DFT results

r²SCAN predicts that the (22-1) surface of Ba(O2)3 (space group C2/c) (ending in O over half a plane of O, 2 O, half a plane of O and BaO) has a work function of 4.76 eV.
r²SCAN gives the Ge3 Ni2 Y3 (010) surface (space group No. 63) (2 Y termination above 2 Ge) a work function of 2.91 eV.
r²SCAN gives the (11-21) facet of palladosilicide (Pd$_2$Si) (PdSi termination above 3 Pd) a work function of 4.86 eV. Experiment gives Pd2Si (P-62m) a work function of 5.1 eV.
r²SCAN predicts that the Al1 B4 Cr3 (010) surface (space group No. 47) (Cr$_2$B$_2$ termination above CrAlB$_2$) has a work function of 4.84 eV.